r2SCAN meta-GGA run on BaAgAlF6 (space group P312) finished: formation energy = -3.39 eV per atom
rev-vdW-DF2 run on Ba2N (space group R-3m) finished: formation energy = -0.59 eV per atom
r2SCAN meta-GGA run on Eu2Zn2GeSn (space group P-6m2) (remark: doubtful: it relaxed to a cell whose proportions differ from the given one's by over 8%) finished: formation energy = -0.64 eV per atom
HSE06 hybrid DFT run on Pb2P2O5 (space group Immm) (remark: doubtful: it includes the strain energy of another functional's geometry) finished: formation energy = -0.95 eV per atom
rev-vdW-DF2 run on CoTeCl (space group C2/m) finished: formation energy = -0.47 eV per atom
SCAN+rVV10 run on Mn3Ge (space group P63/mmc) (remark: doubtful: it includes the strain energy of another functional's geometry) finished: formation energy = 0.00 eV per atom
rev-vdW-DF2 run on SnZnSeTe (space group P63mc) finished: formation energy = -0.33 eV per atom
rVV10 run on TiSn2NbSe8 (space group P3m1) finished: formation energy = -0.57 eV per atom
r2SCAN+SOC run on LaPdPtGe2 (space group I-4m2) finished: formation energy = -0.91 eV per atom
SCAN+rVV10 run on MgV2O4 (space group R3m) (remark: not the ground state; doubtful: it includes the strain energy of another functional's geometry) finished: formation energy = -2.82 eV per atom
r2SCAN+rVV10 run on SiSSe (space group Ima2) finished: formation energy = -0.64 eV per atom
vdW-DF-cx run on CdSnSSe (space group P63mc) (remark: doubtful: it includes the strain energy of another functional's geometry) finished: formation energy = -0.33 eV per atom
SevenNet-0 (machine-learned potential) run on HfNiAgAl (space group F-43m) finished: formation energy = -0.21 eV per atom
GGA-PBEsol run on B8N3As4Sb (space group P3m1) finished: formation energy = 0.29 eV per atom
GGA-PBEsol run on La5AgS8 (space group I-4) finished: formation energy = -1.99 eV per atom
SevenNet-l3i5+D3(BJ) (machine-learned potential) run on C7H3F2P (space group P21/m) (remark: doubtful: it relaxed to a cell whose proportions differ from the given one's by over 8%) finished: formation energy = -0.11 eV per atom